Computed values

(010) AgH3NBr surface in P21/m, 11.8 Å thick film; HISS; calculated min. direct gap: 4.280 eV
GaSF, 2D form; r2SCAN; unit cell dimension a: 3.630 angstrom; thickness between the outermost atoms: 2.699 angstrom
Ba4Pd3 in I-43d, neutral Ba vacancy (VBa), supercell of 28 atoms, under barium-rich conditions; r2SCAN; E_form: 1.67 eV
HfTeSe4 in P2/m, 2D form, 1-layer; r²SCAN+D3(BJ); cleavage energy Ecl: 0.31 J/m^2
InGaPSb in P3m1, Sn substituting for P, 1 in 9; r2SCAN; unit cell dimension a: 4.259 angstrom; unit-cell parameter c: 7.054 angstrom; average distance from the impurity site to the 4 nearest atoms: 2.692 angstrom; relative change in mean atomic volume: 1.781 %
CsHgAlF6 in P312, neutral interstitial Hg (Hg_{i}), 27-atom cell, chemical potentials of the pure elements; PBEsol; E_form: 0.63 eV
ZrPd6Si4 in P-6m2; r2SCAN; unit cell dimension a: 7.122 angstrom; unit-cell parameter c: 3.736 angstrom
Zr3IrRhAuZn3 in P3, neutral antisite Rh on the Zr sublattice (RhZr), 27-atom cell, chemical potentials of the pure elements; r²SCAN+SOC (remark: doubtful: it includes the strain energy of another functional's geometry); E_form: 1.75 eV
MgMoF6 in C2/m, 2D form, 2 layers thick; HSE03; calculated band gap Eg: 1.95 eV
Ta2Ru3Rh3 in Pm; MACE-MPA-0 (machine-learned potential); isotropic aggregate VS: 2.995 km/s; elastic-constant Debye temperature TD: 406.5 K
K2Pd3Te4 in Fmmm; HSE06; calculated band gap Eg: 0.83 eV
(10-11) Au7Ag6 surface in R-3m, 9.3 Å thick film; PBEsol; E_surf: 0.91 J/m^2
(110) inverse Heusler Fe2CoGe surface, 8.0 Å thick film; HSE06; work function: 4.63 eV
(101) PtCuGa4 surface in P4/mmm, 6.7 Å thick film; PBEsol; E_surf: 0.96 J/m^2
WMoVSe6, neutral antisite Mo on the Se sublattice (Mo_{Se}) (next to 2 Mo and 1 W) in a sheet, supercell of 27 atoms; r2SCAN (remark: doubtful); thickness between the outermost atoms: 3.498 angstrom; avg. 1NN radial relaxation around the defect (+ outward, − inward): 0.030 angstrom; largest atomic shift in the host crystal: 0.180 angstrom
CoNi2Zn in R-3m, (11-20) surface, 7.5 Å film; MACE-MPA-0 (machine-learned potential); E_surf: 2.02 J/m^2